Computed values

Crystal; Space group; System; Theory; Remark; Result
α-quartz SiO2; P3221; B substitutional on Si, charge +1, spin 1, about C2 symmetry, nucleus: O with 1 B at 1.47 Å and 1 Si at 1.69 Å, with the most spin, mean of 2 alike; DFT-HSE06; "a lower, rearranged state exists; HSE06, which gave the structure, may spread the hole too far"; "isotropic ¹⁷O hyperfine coupling a -21.2 MHz; axial ¹⁷O hyperfine coupling b (A∥ = a + 2b) -46.1 MHz; quadrupole coupling eQVzz/h of ¹⁷O 9.61 MHz; field-gradient asymmetry η 0.71; net spin on the atom (in its Voronoi cell) 0.573 electrons; net s spin on the atom (in its PAW sphere) 0.010 electrons"
monoclinic HfO2; P21/c; pair made of a F substitutional on O and an interstitial F atom, charge +1, spin 1/2, on the O site with 3 Hf at a mean 2.08 Å, about C1 symmetry, nucleus: O with 3 Hf at 2.07 to 2.16 Å and 1 O at 2.22 Å, 2.22 Å from the atom with the most spin; r²SCAN on HSE06 geometries; "a lower, rearranged state exists; in a test radical the isotropic part was over 25% off the all-electron value"; "isotropic ¹⁷O hyperfine coupling a -64.7 MHz; axial ¹⁷O hyperfine coupling b (A∥ = a + 2b) -38.5 MHz"